Calculated properties

r2SCAN predicts that the (021) face of silver copper vanadium oxide Ag9Cu3V4O16 [P1, no. 1] has a surface energy σ of 0.5 J/m². r2SCAN gives the rhodium indium arsenide Rh2InAs [P2_1/c, no. 14] a heat of formation of -0.5 eV atom⁻¹.